Computed values

Formula  Symmetry  Functional  Shear modulus (VRH average) [GPa]  Polycrystalline Young's modulus (Hill) [GPa]  Second-order elastic constant C11 [GPa]  Second-order elastic constant C12 [GPa]  Second-order elastic constant C13 [GPa]
CuRbCs₄O₂Te  P4/mmm  PBEsol  7.40  19.79  35.78  9.19  13.78